{"compound": "WO3", "space_group": "Pbcn", "system": "+1% uniaxial strain along [100]", "method": "DFT (r2SCAN)", "total energy per atom referenced to zero strain [meV per atom]": 0.863, "applied uniaxial stress (σ > 0 for tension) [GPa]": 0.162}
{"compound": "AlGa2N3", "space_group": "I-4m2", "system": "-1.6% uniaxial deformation along [110]", "method": "DFT-PBEsol", "total energy per atom referenced to zero strain [meV per atom]": 1.510, "applied uniaxial stress (σ > 0 for tension) [GPa]": -2.616}
{"compound": "CuInSe2", "space_group": "P-4m2", "system": "+1.5% biaxial strain in the (001) plane", "method": "PET-OMAD-S+D3(BJ) (machine-learned potential)", "total energy per atom referenced to zero strain [meV per atom]": 1.772, "mean biaxial stress (tension positive) [GPa]": 0.792}
{"compound": "zincblende magnesium telluride", "system": "biaxially strained by +1.6% in the (001) plane", "method": "DFT-PBEsol", "total energy per atom referenced to zero strain [meV per atom]": 1.670, "mean biaxial stress (tension positive) [GPa]": 0.499}
{"compound": "PbSe6Sn5", "space_group": "C2/m", "system": "[001], [010] shear strain component = +3.6%", "method": "DFT-PBEsol", "total energy per atom referenced to zero strain [meV per atom]": 3.646, "τ [GPa]": 1.218}
{"compound": "ilmenite-type magnesium metagermanate", "space_group": "R-3", "system": "+0.5% uniaxial deformation along [0001]", "method": "DFT (r2SCAN)", "total energy per atom referenced to zero strain [meV per atom]": 0.150, "applied uniaxial stress (σ > 0 for tension) [GPa]": 1.421}
{"compound": "AuNa3O", "space_group": "Pm-3m", "system": "biaxially strained by +2% in the (001) plane", "method": "DFT (r2SCAN)", "total energy per atom referenced to zero strain [meV per atom]": 3.651, "mean biaxial stress (tension positive) [GPa]": 1.501}
{"compound": "GaN3Sc2", "space_group": "I4/mmm", "system": "biaxially strained by +2% in the (001) plane", "method": "DFT (r2SCAN)", "total energy per atom referenced to zero strain [meV per atom]": 9.114, "mean biaxial stress (tension positive) [GPa]": 6.569}
{"compound": "CaClO2Sb", "space_group": "P21/m", "system": "biaxially strained by -1% in the (001) plane", "method": "PET-MAD-S 1.6 (machine-learned potential)", "total energy per atom referenced to zero strain [meV per atom]": 1.054, "mean biaxial stress (tension positive) [GPa]": -0.885}
{"compound": "AgAuO4Sr2", "space_group": "C2/m", "system": "biaxially strained by +0.5% in the (100) plane", "method": "DFT-PBEsol", "total energy per atom referenced to zero strain [meV per atom]": 0.311, "mean biaxial stress (tension positive) [GPa]": 0.651}
{"compound": "CCsFO3Sr", "space_group": "P-6m2", "system": "biaxially strained by +1.5% in the (11-20) plane", "method": "SevenNet-0 (machine-learned potential)", "total energy per atom referenced to zero strain [meV per atom]": 1.953, "mean biaxial stress (tension positive) [GPa]": 1.097}
{"compound": "AlGa2NP2", "space_group": "I-4m2", "system": "+1.5% uniaxial deformation along [001]", "method": "MS-PBEl", "total energy per atom referenced to zero strain [meV per atom]": 0.960, "applied uniaxial stress (σ > 0 for tension) [GPa]": 1.424}
{"compound": "rocksalt indium monophosphide", "space_group": "Fm-3m", "system": "-1.5% uniaxial deformation along [111]", "method": "PET-OMat-S (machine-learned potential)", "total energy per atom referenced to zero strain [meV per atom]": 0.980, "applied uniaxial stress (σ > 0 for tension) [GPa]": -1.000}
{"compound": "elemental sulfur", "space_group": "P3221", "system": "[1-100], [11-20] shear strain component = +2.4%", "method": "r2SCAN+D3(BJ)", "total energy per atom referenced to zero strain [meV per atom]": 0.275, "τ [GPa]": 0.158}
{"compound": "tungstenite (tungsten(IV) sulfide)", "space_group": "P63/mmc", "system": "+0.75% uniaxial deformation along [11-20]", "method": "r2SCAN+rVV10", "total energy per atom referenced to zero strain [meV per atom]": 0.734, "applied uniaxial stress (σ > 0 for tension) [GPa]": 1.761}
{"compound": "AlBN2", "space_group": "P3m1", "system": "biaxially strained by -1% in the (0001) plane", "method": "PET-MAD-S 1.6 (machine-learned potential)", "total energy per atom referenced to zero strain [meV per atom]": 3.099, "mean biaxial stress (tension positive) [GPa]": -6.187}